Simulation summary

D019 Fe3Ge, (0001) surface plane, Fe3Ge-terminated, with Fe3Ge beneath / DFT-r2SCAN / outward shift δz of outer Fe atoms with respect to mid-slab: -0.06 Å / outward shift δz of outer Ge atoms with respect to mid-slab: 0.23 Å